Within GGA-PBE, ordered Zr0.5Ti0.5 (space group C2/m, No. 12) is found to have a crystallographic density D_x of 5.660 g cm⁻³, a mean nearest-neighbor separation of 2.985 Å, an a-axis lattice constant of 11.19 Å, a lattice parameter b of 3.124 Å, a cell parameter along the c axis of 5.302 Å and a β angle of the conventional unit cell of 118.3 degrees.
Within GGA-PBE, ordered Ga0.5Al0.5As0.25P0.75 (space group Fmm2, No. 42) is found to have a crystallographic density D_x of 3.484 g cm⁻³, a mean nearest-neighbor separation of 2.395 Å, an a-axis lattice constant of 7.871 Å, a lattice parameter b of 7.871 Å, a cell parameter along the c axis of 11.12 Å and a P–neighbour distance averaged over the 4 closest atoms of 2.392 Å.
K8Ag2Au2BiSb3 (space group Cm, No. 8) was studied in GGA-PBE, where its crystallographic density D_x equals 4.383 g cm⁻³, its mean nearest-neighbor separation equals 3.158 Å, its a-axis lattice constant equals 15.28 Å, its lattice parameter b equals 10.66 Å, its cell parameter along the c axis equals 8.198 Å and its β angle of the conventional unit cell equals 121.9 degrees.
Within GGA-PBEsol, AlIn2Ga3Sb6 (space group P31m, No. 157) is found to have a crystallographic density D_x of 5.414 g cm⁻³, a mean nearest-neighbor separation of 2.676 Å, an a-axis lattice constant of 7.631 Å, a cell parameter along the c axis of 7.275 Å, an In–neighbour distance averaged over the 4 closest atoms of 2.793 Å and an Al–neighbour distance averaged over the 4 closest atoms of 2.645 Å.
CdGeS2 (space group Pm) was studied in GGA-PBEsol, where its crystallographic density D_x equals 5.247 g cm⁻³, its mean nearest-neighbor separation equals 2.506 Å, its Ge–neighbour distance averaged over the 6 closest atoms equals 2.707 Å and its Cd–neighbour distance averaged over the 6 closest atoms equals 2.716 Å.
Within r2SCAN+D3(BJ), ordered HfSe0.5S1.5 (space group P-3m1, No. 164) is found to have a crystallographic density D_x of 6.363 g cm⁻³, a mean nearest-neighbor separation of 2.562 Å, an a-axis lattice constant of 7.316 Å, a cell parameter along the c axis of 5.991 Å and a Hf–neighbour distance averaged over the 6 closest atoms of 2.572 Å.
ordered CdTe0.5S0.5 (space group P-4m2, No. 115) was studied in LDA, where its crystallographic density D_x equals 5.635 g cm⁻³, its mean nearest-neighbor separation equals 2.592 Å, its S–neighbour distance averaged over the 4 closest atoms equals 2.540 Å and its Te–neighbour distance averaged over the 4 closest atoms equals 2.748 Å.
Within GGA-PBE, In2AlBO6 (space group R32, No. 155) is found to have a crystallographic density D_x of 5.139 g cm⁻³, a mean nearest-neighbor separation of 1.674 Å, an a-axis lattice constant of 5.115 Å, a cell parameter along the c axis of 15.55 Å, a B–neighbour distance averaged over the 3 closest atoms of 1.410 Å and an Al–neighbour distance averaged over the 3 closest atoms of 1.697 Å.
Ga6P3Sb2As (space group C2) was studied in GGA-PBE, where its crystallographic density D_x equals 4.757 g cm⁻³, its mean nearest-neighbor separation equals 2.464 Å, its a-axis lattice constant equals 12.95 Å, its lattice parameter b equals 5.765 Å, its cell parameter along the c axis equals 8.191 Å and its β angle of the conventional unit cell equals 108.6 degrees.
Within GGA-PBEsol, ordered CdTe0.75Se0.25 (space group P63mc, No. 186) is found to have a crystallographic density D_x of 5.771 g cm⁻³, a mean nearest-neighbor separation of 2.709 Å, an a-axis lattice constant of 9.042 Å, a cell parameter along the c axis of 7.407 Å, a Te–neighbour distance averaged over the 4 closest atoms of 2.812 Å and a Se–neighbour distance averaged over the 4 closest atoms of 2.656 Å.
ordered Cs4.5K1.5InAs3 (space group Pm, No. 6) was studied in GGA-PBE, where its crystallographic density D_x equals 3.960 g cm⁻³, its mean nearest-neighbor separation equals 3.205 Å, its a-axis lattice constant equals 10.84 Å, its lattice parameter b equals 6.373 Å, its cell parameter along the c axis equals 12.37 Å and its β angle of the conventional unit cell equals 101.9 degrees.
Within GGA-PBE, ordered Al0.75In0.25P (space group P-43m, No. 215) is found to have a crystallographic density D_x of 3.000 g cm⁻³, a mean nearest-neighbor separation of 2.415 Å, an a-axis lattice constant of 5.614 Å, an In–neighbour distance averaged over the 4 closest atoms of 2.538 Å and an Al–neighbour distance averaged over the 4 closest atoms of 2.397 Å.